Calculated properties

PBE+D3 run on ordered Mg0.25Zn0.75S0.5Se0.5 (space group P3m1, no. 156) finished: softest optical mode frequency at q = 0 (negative if unstable) = 42.60 cm⁻¹
MEAM (force field) run on aluminum nitride (AlN) (space group P6_3/mmc, no. 194), +0.75% axial strain in the [11-20] direction finished: softest optical mode frequency at q = 0 (negative if unstable) = 149.5 cm⁻¹